DFT (r2SCAN) gives B2 HfOs a B<sub>0</sub> of 236 GPa. TASK predicts that AgK<sub>4</sub>O<sub>4</sub>P (P2<sub>1</sub>/m) has a calculated electronic band gap of 1.19 eV. DFT (r2SCAN) gives Ga<sub>2</sub>Li (P6<sub>2</sub>22) a volume of 16.1 Å³/atom. DFT (r2SCAN) gives the (01-18) surface of Ca6FeN5 (R3c) a γ<sub>surf</sub> of 0.87 J m⁻².